DFT results

We ran RPBE on In₂CuAu in P-3m1 and found that its N(E) within ~0.2 eV of EF is 0.430 states/eV per atom and its mean magnitude of the group velocity on the Fermi surface is 9.978 10⁵ m/s.